DFT results

- amorphous InGaZnO4 of low density (5.53 g/cm³), Ga atom (bonded to 4 O; 2.84 Å from the defect) at interstitial H (charge +1; as a hydroxyl; nearest metals Ga at 2.4 Å, Ga at 2.5 Å, In at 2.7 Å, Ga at 2.8 Å and In at 3.5 Å): HSE06 on r2SCAN geometries (remark: such values missed their lab check; a learned potential made the glass) quadrupole coupling C_Q of ⁷¹Ga -18.8 MHz
- amorphous In-Ga-Zn-O (In:Ga:Zn = 1:3:2), Ga atom (bonded to 4 O at 1.83 to 1.91 Å), undefected host, quenched structure no. 2: r2SCAN (remark: such values missed their lab check; a learned potential made the glass) quadrupole coupling C_Q of ⁷¹Ga -14.8 MHz, field-gradient asymmetry η 0.58
- amorphous In-Ga-Zn-O (In:Ga:Zn = 1:1:2), Ga atom (bonded to 4 O; 3.76 Å from the defect) at an O vacancy (charge 0; the missing O was bonded to 1 In, 1 Ga and 2 Zn; nearest metals Zn at 1.8 Å, Ga at 2.1 Å, In at 2.5 Å, Zn at 2.6 Å and Zn at 2.9 Å): LAK on r2SCAN geometries (remark: such values missed their lab check; a learned potential made the glass) quadrupole coupling C_Q of ⁷¹Ga -11.9 MHz
- amorphous-phase Ga₂O₃, Ga atom (bonded to 5 O; 3.99 Å from the defect) at an O vacancy (charge 0; the missing O was bonded to 4 Ga; nearest metals Ga at 1.4 Å, Ga at 2.0 Å, Ga at 2.1 Å, Ga at 2.2 Å and Ga at 3.4 Å): LAK on r2SCAN geometries (remark: such values missed their lab check; a learned potential made the glass) quadrupole coupling C_Q of ⁷¹Ga -23.5 MHz
- amorphous GaZnO_x (Ga/Zn = 1/1), Ga atom (bonded to 4 O at 1.77 to 1.90 Å), undefected host, quenched structure no. 2: HSE06 on r2SCAN geometries (remark: such values missed their lab check; a learned potential made the glass) quadrupole coupling C_Q of ⁷¹Ga -17.7 MHz
- amorphous In-Ga-Zn-O (In:Ga:Zn = 2:1:1), Ga atom (bonded to 4 O; 3.01 Å from the defect) at interstitial H (charge -1; as H on metal; nearest metals Zn at 1.7 Å, Zn at 1.7 Å, In at 2.5 Å, Ga at 3.0 Å and Zn at 3.2 Å): HSE06 on r2SCAN geometries (remark: such values missed their lab check; a learned potential made the glass; usually not the lowest form at this charge) quadrupole coupling C_Q of ⁷¹Ga 25.7 MHz
- amorphous In-Ga oxide (In:Ga = 1:1), Ga atom (bonded to 4 O at 1.81 to 1.86 Å) (the lower in coupling of 2 such), defect-free, quenched sample 2: LAK on r2SCAN geometries (remark: such values missed their lab check; a learned potential made the glass) quadrupole coupling C_Q of ⁷¹Ga -13.3 MHz
- amorphous Ga-Zn oxide (Ga:Zn = 1:2), Ga atom (bonded to 4 O; 2.88 Å from the defect) at interstitial H (charge -1; as H on metal; nearest metals Zn at 1.6 Å, Zn at 1.8 Å, Ga at 2.8 Å, Ga at 2.9 Å and Ga at 3.1 Å): HSE06 on r2SCAN geometries (remark: such values missed their lab check; a learned potential made the glass; usually not the lowest form at this charge) quadrupole coupling C_Q of ⁷¹Ga -10.8 MHz
- amorphous In-Ga-Zn-O (In:Ga:Zn = 1:2:1), Ga atom (bonded to 4 O; 3.25 Å from the defect) at an O vacancy (charge +2; the missing O was bonded to 2 Ga and 1 Zn; nearest metals Zn at 2.1 Å, Ga at 2.7 Å, Ga at 2.9 Å, Ga at 3.3 Å and Ga at 3.3 Å): LAK on r2SCAN geometries (remark: such values missed their lab check; a learned potential made the glass; includes a lasting rearrangement of the glass) quadrupole coupling C_Q of ⁷¹Ga 10.7 MHz